First-principles data

## In₂ZnLi in No. 166
DFT-HSE06 results
volume: 21.2 Å³ per atom

## Sn₂CoCu₄Ag in No. 25, -1% biaxial strain in the (010) plane
DFT-r2SCAN results
volume: 14.9 Å³ per atom

## BiAg₄Ca₂Ba₂Sb₃ in No. 8
PET-MAD-S 1.6 (machine-learned potential) results
remark: without LO-TO splitting
highest zone-center phonon frequency: 171 cm⁻¹

## SnAg₂SrS₃Se in No. 4
DFT-r2SCAN results
density: 4.989 g/cm³
mean distance to the nearest neighbour: 2.529 Å
lattice constant a: 6.959 Å
lattice constant b: 7.221 Å
lattice constant c: 7.911 Å
β of the conventional cell: 90.13 °

## PF3 in P63mc, at 4 GPa
HSE12 results
theoretical smallest direct gap: 8.098 eV

## L12 Cu₃Ag
WC results
Poisson's ratio (Hill average): 0.355
longitudinal speed of sound in a polycrystal: 4.784 km/s
transverse speed of sound in a polycrystal: 2.268 km/s
elastic Debye temperature: 325.0 K

## Ni₂AgSbTe₄ in No. 121
SevenNet-l3i5 (machine-learned potential) results
elastic constant C44: 3.01 GPa
Poisson's ratio (Hill average): 0.452
longitudinal speed of sound in a polycrystal: 3.264 km/s
transverse speed of sound in a polycrystal: 0.971 km/s
elastic Debye temperature: 108.2 K

## InBiTe₃ in No. 160
HSE06+D3 results
volume: 32.9 Å³ per atom

## L11 CuPt, -1.6% biaxial strain in the (10-10) plane
DFT-r2SCAN results
lattice constant c: 12.60 Å
density: 16.01 g/cm³
mean distance to the nearest neighbour: 2.619 Å
shortest distance from Pt to its first shell of neighbours: 2.619 Å
longest distance from Pt to its first shell of neighbours: 2.737 Å
strain normal to the (10-10) plane: 1.497 %
observed: unstrained CuPt (L1_1 (rhombohedral, ordered), R-3m): a = 2.7, c = 12.9 Å; unstrained CuPt (hongshiite, R-3m): density 15.75 g/cm³

## CaWO₄ (calcium tungsten oxide) in No. 88, -1.5% uniaxial strain along [001]
DFT-PBEsol results
theoretical band gap: 4.03 eV

## ScNb3C2P2 in P3m1
r²SCAN+rVV10+SOC results
density of states within about 0.2 eV of the Fermi level: 0.221 states/eV per atom

## NbPt in P2/m
MACE-MPA-0 (machine-learned potential) results
formation energy: -0.64 eV per atom

## Na2PtF6 in P-3m1
HSE06@PBE results
theoretical smallest direct gap: 4.606 eV

## CuCo₆Ti₅ in No. 71, -1.5% uniaxial strain along [001]
MACE-MPA-0 (machine-learned potential) results
volume: 12.8 Å³ per atom

## Al7P4Sb3 in R3, -1% biaxial strain in the (11-20) plane
SG4 results
hole mass (harmonic mean over directions): 0.315 m_e

## LiTaS3 in R3c
DFT-r2SCAN results
volume: 19.1 Å³ per atom